Simulation summary

compound & space group & case & theory & remark & result \\
\hline
WMo3S4Te4 & Pm & +0.5% biaxial strain in the (001) plane & r²SCAN+D3(BJ) & - & V/N 21.8 Å³/atom \\
InAl2PAs2 & Imm2 & - & mBJ & - & electron effective mass m* 0.14 mₑ \\
filled skutterudite LaFe4P12 & - & -0.8% uniaxial deformation along [111] & RPBE & - & near-Fermi-level density of states (DOS, window half-width ≈ 0.4 eV) 0.305 states/eV per atom \\
Au2V3S6Te & P-62m & lattice parameters set to Ag2V3S6Te values & rSCAN & doubtful: the average over energy may be far from the value at the Fermi level itself, and can even change the other way & near-Fermi-level density of states (DOS, window half-width ≈ 0.4 eV) 0.445 states/eV per atom \\
BaCu3Ga4 & P4/mmm & - & RPBE & - & V/N 20.3 Å³/atom \\
HfZrSnSe6 & - & two-dimensional structure & r²SCAN+rVV10 & doubtful: it includes the strain energy of another functional's geometry & formation energy from the elements -1.06 eV/atom \\
Sn3ZnO4 & R3m & - & DFT (LDA) & doubtful & m_h* (harmonic average over directions) 1.374 mₑ \\
SrCaTa2O6 & Imm2 & -3.6% (001) biaxial strain, out-of-plane dimension fixed & DFT-r2SCAN & doubtful & strain-induced change in total energy 46.21 meV atom⁻¹ \\
Cd6Se5Te & R3 & - & DFT (LDA) & - & unit-cell edge length a 7.454 angstrom; lattice constant c 21.12 angstrom; density 5.866 g/cm3; mean nearest-neighbour distance 2.621 angstrom; shortest Se–X distance (X in the first shell) 2.599 angstrom; maximum first-shell bond length around selenium 2.640 angstrom \\
Ba2CaHf3O9 & Amm2 & - & MACE-MPA-0 (machine-learned potential) & - & V/N 14.6 Å³/atom \\
MgCdSn2Se4 & Cmmm & -1.6% uniaxial deformation along [001] & SevenNet-l3i5 (machine-learned potential) & - & V/N 24.8 Å³/atom \\
IrNi3Si8 & R-3m & (0001)-plane biaxial strain: +1.2% & DFT-PBE & - & V/N 14.2 Å³/atom \\